Calculated properties

orthorhombic FeBa₂SbS₅ in No. 62 | r²SCAN+rVV10 | compression modulus: 34 GPa
rhombohedral AlCu₂IrSc₄ in No. 166 | DFT (r2SCAN) | compression modulus: 106 GPa
monoclinic NiY₂Si₂ in No. 12 | DFT (r2SCAN) | compression modulus: 103 GPa
tetragonal RuMn₃Sr₈O₁₆ in No. 139 | r²SCAN+U | compression modulus: 133 GPa
Y3Sc7 in C2/m | DFT (r2SCAN) | compression modulus: 48 GPa
orthorhombic CuCaSrGe₃ in No. 69 | DFT (r2SCAN) | compression modulus: 61 GPa
tetragonal Cu₂YBaO₅ in No. 123 | DFT (r2SCAN) | compression modulus: 147 GPa
C6H16N2O6P2Pb in C2/c | r²SCAN+rVV10 | compression modulus: 25 GPa
hexagonal PbCuDy in No. 186 | DFT (r2SCAN) | compression modulus: 79 GPa
ScMgInGa in Pmmm | DFT (r2SCAN) | compression modulus: 69 GPa
orthorhombic Zn₃CoCa in No. 63 | DFT (r2SCAN) | compression modulus: 69 GPa
BaTiF6 in R-3m | DFT (r2SCAN) | compression modulus: 59 GPa
tetragonal AuTi₁₀Sb₅ in No. 97 | DFT (r2SCAN) | compression modulus: 130 GPa
hexagonal Ir₃Sr₅O₁₂ in No. 189 | DFT (r2SCAN) | compression modulus: 124 GPa
ThCr2Si2-type Co₂BaAs₂ | DFT (r2SCAN) | compression modulus: 71 GPa
tetragonal FeBa₂O₃Br in No. 129 | r²SCAN+U+rVV10 | compression modulus: 59 GPa
orthorhombic Sn₂InSe₃ in No. 71 | r²SCAN+rVV10 | compression modulus: 57 GPa
cubic SrBa₂SeO₆ in No. 225 | DFT (r2SCAN) | compression modulus: 116 GPa
monoclinic Al₉Ir₂ in No. 14 | DFT (r2SCAN) | compression modulus: 124 GPa
orthorhombic PtSb₂ (platinum diantimonide) in No. 58 | DFT (r2SCAN) | compression modulus: 112 GPa
GdTiGe in I4/mmm | DFT (r2SCAN) | compression modulus: 88 GPa
tetragonal CoTiY in No. 129 | DFT (r2SCAN) | compression modulus: 93 GPa
cubic AlZnAgSc in No. 216 | DFT (r2SCAN) | compression modulus: 100 GPa
CrRh4Al3 in Pmmm | DFT (r2SCAN) | compression modulus: 208 GPa